DFT results

## Sr6Cd2As2Te5 (R-3m)
hybrid DFT (HSE06) results
computed least direct gap: 1.13 eV
computed band gap with spin-orbit coupling: 0.97 eV

## chalcopyrite CdSiAs2 (I-42d)
r2SCAN+rVV10 results
computed least direct gap: 1.15 eV
observed: band gap 1.55 eV (chalcopyrite, at Γ)

## NaBaV3O9 (P-6c2)
hybrid DFT (HSE06) results
computed least direct gap: 4.62 eV
computed band gap with spin-orbit coupling: 4.59 eV

## antifluorite Rb2Te (Fm-3m)
hybrid DFT (HSE06) results
computed least direct gap: 2.92 eV
computed band gap with spin-orbit coupling: 2.50 eV
observed: Rb2Te (phase not stated): band gap 3.3 eV

## Ba3Ti3O6(BO3)2 (P-62m)
r2SCANh results
computed least direct gap: 3.91 eV
density: 5.03 g/cm³
energy above competing phases: 13 meV/atom

## Sr3Ca2As2Te2 (R-3m)
hybrid DFT (HSE06) results
computed least direct gap: 2.65 eV
computed band gap with spin-orbit coupling: 2.13 eV

## VSbO5 (P212121)
hybrid DFT (HSE06) results
computed least direct gap: 3.88 eV
computed band gap with spin-orbit coupling: 3.88 eV

## Zn4O3S (I-42m)
hybrid DFT (HSE06) results
computed least direct gap: 2.35 eV

## Cs3BiO (P31)
hybrid DFT (HSE06) results
computed least direct gap: 1.39 eV
computed band gap with spin-orbit coupling: 0.91 eV

## Zn(N3)2 (C2)
hybrid DFT (HSE06) results
computed least direct gap: 5.30 eV
density: 2.36 g/cm³
energy above competing phases: 483 meV/atom

## CsNb3O8 (Pnma)
hybrid DFT (HSE06) results
computed least direct gap: 4.14 eV
computed band gap with spin-orbit coupling: 3.98 eV
density: 4.40 g/cm³
energy above competing phases: 23 meV/atom

## CaIn(OH)S2 (P-3m1)
HSE06+D3 results
computed least direct gap: 2.92 eV
density: 3.83 g/cm³